bare Cu(100), surface Cu atom (bonded to 8 Cu, and to N of the adsorbate; 0.1 Å above the adsorbate-free surface's top heavy atom; one of 2 alike) beside the adsorbed product of the step NH3 → NH2* + H* (NH3 dissociates at a bond to H), coverage 0.99 per nm²
functional: PBEsol ΔSCF on r2SCAN+rVV10 geometries
remark: the product may have lower forms
BE(Cu 2p3/2) relative to the Fermi edge with single-line experimental calibration: 932.41 eV
binding energy offset of the copper 2p3/2 photoemission peak from the substrate's own peak: -0.40 eV